Computed values

formula; symmetry; system; theory; vacuum work function [eV]
SrNi2P4; #70; (101) facet, nonmagnetic calculation; r2SCAN meta-GGA; 4.1